Simulation summary

We ran MACE-MPA-0 (machine-learned potential) on Sc5InN6 in P-3m1 and found that its formation energy is -1.58 eV per atom.

When Pb4HfZrSn2O12 in Amm2 is calculated with PBE, the formation energy is -1.96 eV per atom.

We ran revPBE on CdHgSe2 in P3m1 (remark: doubtful: it includes the strain energy of another functional's geometry) and found that its formation energy is -0.45 eV per atom.

When Au3Ir2Pt in P4mm is calculated with r²SCAN (remark: doubtful: it includes the strain energy of another functional's geometry), the formation energy is 0.10 eV per atom.

We ran PET-MAD-S 1.6 (machine-learned potential) on NbSe2 in P63/mmc (remark: doubtful: it includes the strain energy of another functional's geometry) and found that its formation energy is -0.97 eV per atom.

We ran WC on Ta2Si3C5 in R3m (remark: doubtful: it includes the strain energy of another functional's geometry) and found that its formation energy is 0.01 eV per atom.

When TiHfSrBaO6 in Pmmm is calculated with MACE-MPA-0 (machine-learned potential), the formation energy is -3.38 eV per atom.

We ran PET-OMat-S (machine-learned potential) on Cu7Ag2Au3 in P-4m2 and found that its formation energy is -0.01 eV per atom.

We ran AM05 on Bi2Cs3Br9 perovskite (remark: doubtful: it includes the strain energy of another functional's geometry) and found that its formation energy is -1.30 eV per atom.

When ZnCdSSe in P3m1 is calculated with PBEsol, the formation energy is -0.66 eV per atom.

We ran PBE on In2HfSiO7 in Cm (remark: doubtful: it includes the strain energy of another functional's geometry) and found that its formation energy is -2.31 eV per atom.

In the lab, TlSe (I4/mcm) shows a formation enthalpy of -61 kJ/mol (α, 298.15 K, electrochemical cell). We ran r²SCAN on tetragonal TlSe and found that its formation energy is -0.38 eV per atom.